At the DFT (PBEsol) level, K2MgSnS4 in I-42m (remark: without LO-TO splitting) shows a highest optical phonon frequency at Γ of 365 cm-1. According to PET-OMat-S+D3(BJ) (machine-learned potential), Ga$_{3}$AlN$_{2}$P$_{2}$ in Cm has a θ$_{D}$ from the mean sound velocity of 506.4 K. At the PET-OMAD-S (machine-learned potential) level, BaMgAu$_{2}$V$_{2}$O$_{8}$ in P$\bar{3}$ shows a volume of 13.5 A^3/atom. At the HSE06 hybrid DFT level, Cs$_{4}$Cu$_{4}$TeSe$_{3}$ in Cm shows a max. Γ phonon freq. (computed cell) of 316.4 cm-1 and a mixing enthalpy with respect to Cmcm CsCuSe and Cmcm CsCuTe of 4.071 meV atom⁻¹. At the PET-OMat-S (machine-learned potential) level, Ta$_{4}$CoSi in I422 shows a bulk modulus B of 208 GPa. At the HSE06 hybrid DFT level, LaAgZn2 in F-43m shows a lowest zone-centre optic mode frequency (negative when imaginary) of 82.22 cm-1. According to DFT (PBEsol), In$_{4}$AsP$_{3}$ in Pm$\bar{3}$m (-1% [110] uniaxial strain) has a volume of 20.8 A^3/atom. At the PET-OMAD-S (machine-learned potential) level, CdZn$_{3}$S$_{2}$Se$_{2}$ in Amm2 (remark: without LO-TO splitting) shows a highest optical phonon frequency at Γ of 300 cm-1. At the GLLB-SC level, Cd3Zn2Se3STe in Cm (+1% uniaxial strain along [010]) shows a calculated band gap E$_{g}$ of 1.12 eV. According to MACE-MPA-0+D3(BJ) (machine-learned potential), ScOBr in Imma (remark: without LO-TO splitting) has a highest optical phonon frequency at Γ of 563 cm-1. According to HSE12s, ZrTi$_{2}$Se$_{6}$ in P$\bar{3}$m1 (-3.6% [1$\bar{1}$00] uniaxial strain) has a calculated band gap E$_{g}$ of 0.00 eV. According to PET-MAD-S 1.6 (machine-learned potential), Lu$_{2}$TeS in R3m (lattice parameters set to Sc$_{2}$TeS values) (remark: without LO-TO splitting) has a highest optical phonon frequency at Γ of 337 cm-1.